Simulation summary

Sn3Ge2S5Se5 (Cm), sheet, 1 layer | HSE06+D3(BJ) | calculated smallest direct gap: 1.208 eV
SrSiAs2O8, film, in (100) orientation,, thickness ≈ 12 Å, indices referred to the ordered cell, Se substituted for the outermost O | HISS | calculated smallest direct gap: 0.285 eV
Be2MgS3 (Cc, No. 9), (010) facet, slab thickness = 16.4 Å | r²SCAN | calculated smallest direct gap: 3.788 eV
CsBeBr3 (Cmc21) | HSE | calculated smallest direct gap: 5.802 eV
Zn4S3Te (R3m), (11-20) surface, 3.9 Å film | HSE | calculated smallest direct gap: 3.754 eV
InCaCsBr6 (P312, No. 149), (11-20) facet, slab thickness = 14.4 Å | r²SCAN | calculated smallest direct gap: 2.793 eV
ordered Cs0.8K0.2H, film, in (11-20) orientation,, thickness ≈ 9 Å, indices referred to the ordered cell, Li substituted for the outermost Cs | HSE | calculated smallest direct gap: 3.864 eV
VPbAsO6 (P312, No. 149) | GGA-PBEsol | calculated smallest direct gap: 0.295 eV